titanium molybdenum nitride (TiMoN) (C2, No. 5); PBEsol; density of states within about 0.4 eV of the Fermi level 0.600 states/eV per atom; highest zone-centre vibration of the computed cell 663.7 cm⁻¹; energy relative to the Imma order -4.819 meV/atom